DFT results

PBEsol+D3 gives Hg3MgSeTe3 (Cm) a calculated band gap of 0.00 eV.

DFT (PBEsol) predicts that the B2Nb3(1 0 1) surface (P4/mbm) (4.3 Å thick layer) has a surface energy of 3.57 J/m2.

hybrid DFT (HSE06) gives the N5ScZr4(1 1 0) surface (I4/m) (15.2 Å thick layer) a calculated band gap of 0.00 eV.

HISS gives ordered Mg0.2Zn0.8Rh (P4/mmm) (remark: doubtful: the average over energy may be far from the value at the Fermi level itself, and can even change the other way) a density of states within about 0.4 eV of the Fermi level of 0.328 states/eV per atom.